{"compound": "a-SiO₂ slab with 4.1 surface OH per nm²", "system": "reaction O-H* + HfI4 → O-HfI3* + HI at a full inhibitor layer of butylphosphonic acid (bound by BuPO3H2 + OH* → PC4H10O3* + H2O; 3.4 per nm²), in-plane cell area 1.45 nm²", "method": "r2SCAN+rVV10", "remark": "not checked against measurements; an unconfirmed saddle; one patch of a glass that a learned potential made; the slab has a lower form", "transition-state energy (relative to the separated reactants) [eV]": 1.10, "activation barrier (from the adsorbed state) [eV]": 2.77, "shift of the transition-state energy by the inhibitor (inhibited less uninhibited surface, each at its best site) [eV]": 1.91}
{"compound": "bare Ru(0001) slab", "system": "reaction CCTBA → Co2(CO)5(C6H10)* + CO* (CCTBA = dicobalt hexacarbonyl tert-butylacetylene), in-plane cell area 1.01 nm²", "method": "optB88-vdW//r2SCAN+rVV10", "remark": "r2SCAN+rVV10 missed its lab check on barriers; a lower path may exist", "transition-state energy (relative to the separated reactants) [eV]": -5.48}
{"compound": "a-HfO₂ slab with 6.7 surface OH per nm²", "system": "reaction [C6H6N]* + Hf(MeCp)2Me2 → Me* + [C6H6N]Hf(MeCp)2Me (Hf(MeCp)2Me2 = dimethylbis(methylcyclopentadienyl)hafnium) at a full inhibitor layer of aniline (bound by aniline + OH* → C6H6N* + H2O; 4.2 per nm²), in-plane cell area 1.19 nm²", "method": "HSE06-D3(BJ)//r2SCAN+rVV10", "remark": "not checked against measurements; a higher saddle may lie on the way; from a constrained structure, not a true saddle; one patch of a glass that a learned potential made", "transition-state energy (relative to the separated reactants) [eV]": 1.49}
{"compound": "non-crystalline Si₃N₄ with 4.3 surface NH₂ and 4.3 surface NH per square nanometer", "system": "reaction [C6H5S]* + Mo(CO)6 → [C6H5S]Mo(CO)5* + CO at a full inhibitor layer of benzenethiol (bound by PhSH + NH2* → C6H5S* + NH3; 3.4 per nm²), less one molecule per cell,, in-plane cell area 1.16 nm²", "method": "HSE06-D3(BJ)//r2SCAN+rVV10", "remark": "not checked against measurements; from a constrained structure, not a true saddle; its edge-sharing tetrahedra may be unusually reactive; one patch of a glass that a learned potential made; the slab has a lower form", "transition-state energy (relative to the separated reactants) [eV]": 1.78, "activation barrier (from the adsorbed state) [eV]": 2.34}
{"compound": "bare W(110) slab", "system": "reaction MoCl5 → MoCl4* + Cl* at a full inhibitor layer of aniline (bound by aniline → C6H6N* + ½ H2; 2.0 per nm²), less one molecule per cell,, in-plane cell area 1.48 nm²", "method": "rev-vdW-DF2//r2SCAN+rVV10", "remark": "not checked against measurements", "transition-state energy (relative to the separated reactants) [eV]": -6.43, "activation barrier (from the adsorbed state) [eV]": 0.18, "shift of the transition-state energy by the inhibitor (inhibited less uninhibited surface, each at its best site) [eV]": -0.29, "reaction energy (from the separated reactants to the adsorbed products) [eV]": -6.75}